{"formula": "gaseous AsMe2(NHtBu)⁺", "case": "doublet, cation of: (tert-butylamino)dimethylarsine", "xc": "ωB97X-D3(BJ)", "Hirshfeld charge of the arsenic atom [e]": 0.47, "least positive methyl ligand charge (Hirshfeld) [e]": 0.11, "most positive Hirshfeld charge of an individual coordinated methyl group [e]": 0.12, "Hirshfeld population charge on the tert-butylamido ligand [e]": 0.30, "Hirshfeld atomic spin population of arsenic": 0.44, "Hirshfeld spin population per methyl ligand (minimum value)": 0.06}
{"formula": "gaseous AsMe2(OSiMe3)⁺", "case": "doublet, cation of: dimethyl(trimethylsiloxy)arsine", "xc": "ωB97X-D3(BJ)", "Hirshfeld charge of the arsenic atom [e]": 0.59, "net Hirshfeld charge of each methyl (CH3) ligand [e]": 0.16, "sum of Hirshfeld atomic charges over the OSi(CH3)3 ligand [e]": 0.10, "Hirshfeld atomic spin population of arsenic": 0.60, "Hirshfeld spin on each CH₃ ligand": 0.1, "Hirshfeld group spin population of OSi(CH3)3": 0.18}